First-principles data

- ZrF4 adsorbed on bare Cu(111), coverage 1.14 per nm², intact: r²SCAN+rVV10 minimum Zr-Cu distance between adsorbate Zr and surface Cu 3.24 angstrom, largest Δd(Zr-F) on adsorption 0.029 angstrom